Calculated properties

| Crystal | Space group | Method | Result |
|---|---|---|---|
| C15H15FN2O3 | P-1 | r2SCAN+rVV10 | number of electrons in occupied 2p states per C atom 2.7; normalized first moment of the occupied C 2p projected density of states about the VBM -4.42 eV; number of electrons in occupied 1s states per H atom 0.7; normalized first moment of the occupied H 1s projected density of states about the VBM -4.61 eV; number of electrons in occupied 2p states per O atom 4.6; normalized first moment of the occupied O 2p projected density of states about the VBM -3.00 eV |
| NiIrZnGa | F-43m | r2SCAN | average volume of nickel atoms by Bader partitioning 11.5 Å^3; average volume of iridium atoms by Bader partitioning 19.0 Å^3; average volume of zinc atoms by Bader partitioning 10.1 Å^3; average volume of gallium atoms by Bader partitioning 10.8 Å^3 |
| La3PdGa3Ge2 | P-62m | r2SCAN | elastic constant C11 89.7 GPa; elastic constant C12 63.1 GPa; elastic constant C13 53.8 GPa; elastic constant C33 151 GPa; elastic constant C44 61.2 GPa |
| antiperovskite Pr3InN | Pm-3m | r2SCAN+rVV10 | R at λ = 450 nm 51 %; R at λ = 550 nm 57 %; R at λ = 633 nm 59 %; R at λ = 650 nm 57 % |
| Nd2V2O4(SeO3)4·H2O | C2/c | r2SCAN | E(VB) − E(VB−1) 0.00 eV |
| SrAg3Sb2 | C2/m | HSE06 | calculated bandgap energy 0.00 eV |
| CaZnSbF | P4/nmm | r2SCAN | hole effective mass in the ab plane 0.26 m_e |
| La2Au3Ge5 | Ibam | r2SCAN | density of states at the Fermi level with spin-orbit coupling 0.29 per eV per atom |
| K2YInCl6 | R3 | r2SCAN+rVV10 | Pugh's ratio B/G 4.11; longitudinal speed of sound 2.98 km/s; transverse sound velocity 1.28 km/s; Debye-averaged speed of sound 1.44 km/s; Debye temperature θD 135 K; κph,min 0.30 W m⁻¹ K⁻¹ |
| Tl3In2Br5 | C2/m | r2SCAN+rVV10 | calculated bandgap energy 1.70 eV |
| NaGaSi2O6 | C2/c | r2SCAN | elastic constant C44 82.7 GPa; elastic constant C55 60.3 GPa; elastic constant C66 72.0 GPa; elastic constant C15 23.5 GPa; elastic constant C25 15.3 GPa; elastic constant C35 4.3 GPa |
| CrVCl4 | C2/c | HSE06 | calculated minimum direct energy gap 3.20 eV |